When an ordered monolayer of the amine C8H19N (R-NH2 → RNH2*, R = octyl) on Ti(0001) (clean surface) (5.39 molecules per square nanometre, with 2 in the computational cell) is calculated with r2SCAN+rVV10 on rev-vdW-DF2 geometries (remark: this kind of calculation missed its lab check; r2SCAN+rVV10's magnetism here may be an artefact; such changes were mostly too negative; without spin, though the layer may be magnetic; its size may be too small, as electrons may leak into the layer), the change in work function on coating is -3.22 eV.

When an ordered monolayer of the amine C10H6F17N (R-NH2 → RNH2*, R = 1H,1H,2H,2H-perfluorodecyl) on Pt(111) (clean surface) (2.5 molecules per square nanometre, with 1 in the computational cell) is calculated with rev-vdW-DF2 (remark: this kind of calculation missed its lab check; such changes were mostly too negative), the change in work function on coating is -1.43 eV.

When an ordered monolayer of the thiol C11H25NS (R-SH → RS* + H*, R = 11-aminoundecyl, H* on a surface anion) on bare anatase TiO2(101) (5.17 molecules per nm², 2 per cell) is calculated with r2SCAN+rVV10 on rev-vdW-DF2 geometries (remark: this kind of calculation missed its lab check; such changes were mostly too negative; protons moved, so the layer isn't quite the equation's product), the change in work function on coating (the step in the vacuum level, with no band bending) is -1.19 eV.

When an ordered monolayer of the carboxylic acid C12H25NO2 (R-COOH → RCOO* + ½ H2, R = 11-aminoundecyl) on Co(0001) (clean surface) (5.44 molecules per square nanometre, with 2 in the computational cell) is calculated with rev-vdW-DF2 (remark: this kind of calculation missed its lab check; such changes were mostly too negative), the change in work function on coating is -2.37 eV.

We ran rev-vdW-DF2 on an ordered monolayer of the aminosilane C15H35NOSi (O-H* + R-SiMe2(NMe2) → O-SiMe2R* + HNMe2, R = 11-hydroxyundecyl) on surface-hydroxylated alpha-Al$_2$O$_3$(0001) with bridged OH groups at an areal density of 15.3 nm⁻² (3.41 molecules per square nanometre, with 2 in the computational cell) (remark: this kind of calculation missed its lab check; such changes were mostly too negative) and found that its change in work function on coating (the step in the vacuum level, with no band bending) is 0.09 eV.

When an ordered monolayer of C6H6O (R-OH → RO* + ½ H2, R = phenyl) on bare Mo(110) (4.77 molecules per nm², 2 per cell) is calculated with rev-vdW-DF2 (remark: this kind of calculation missed its lab check; such changes were mostly too negative), the change in work function on coating is -1.54 eV.

We ran BEEF-vdW on rev-vdW-DF2 geometries on an ordered monolayer of the phosphonic acid C12H27O3P (R-PO(OH)2 → RPO3* + H2, R = dodecyl) on bare Rh(111) (3.22 molecules per nm², 1 per cell) (remark: this kind of calculation missed its lab check; such changes were mostly too negative) and found that its change in work function on coating is -0.59 eV.

When an ordered monolayer of the phosphonic acid C6H2F5O3P (R-PO(OH)2 → RPO3H* + ½ H2, R = pentafluorophenyl) on clean (110) facet of RuAl (2.66 molecules per square nanometre, with 1 in the computational cell) is calculated with rev-vdW-DF2 (remark: this kind of calculation missed its lab check; r2SCAN+rVV10's magnetism here may be an artefact; such changes were mostly too negative), the change in work function on coating is 0.04 eV.